Calculated properties

| compound | space group | theory | volume [Å³/atom] |
|---|---|---|---|
| TiV2S6 | C2/m | r2SCAN+rVV10 | 18.6 |
| Mg2CoPt9 | P4/mmm | r2SCAN | 14.9 |